ωB97M-V//ωB97X-D3(BJ) gives the gas-phase dissociation (CH2SiH3)2⁺ → CH2SiH3⁺ (rearranged) + CH2SiH3 (parent molecule: 1,4-disilabutane) (remark: not checked against measurements) a ΔE of dissociation at 0 K of 1.30 eV.
ωB97M-V//ωB97X-D3(BJ) gives bond cleavage in isolated Rh(NH$_{2}$)$_{2}$⁻ giving Rh(NH$_{2}$)⁻ + NH$_{2}$ (remark: not checked against measurements; a ground state's spin is unsure; spin-contaminated) a ΔE of dissociation at 0 K of 3.33 eV.